First-principles data

Calculations on cubic STe<sub>3</sub>Zn<sub>4</sub> (P-43m) with DFT (PBEsol) yield a formation energy referenced to the F-43m phases of ZnTe and ZnS of 42.20 meV per atom.